At the HSE12 level, a 2D sheet of NbSe2Cl2 (uniaxial ΔL/L_0 = +2% along the in-plane direction orthogonal to a shortest lattice vector) shows an electron affinity χ of 3.69 eV. At the PBEsol level, Sc3Pd4Zn2 (C2/m) (remark: without LO-TO splitting) shows a top zone-centre optical mode of 249 cm^-1.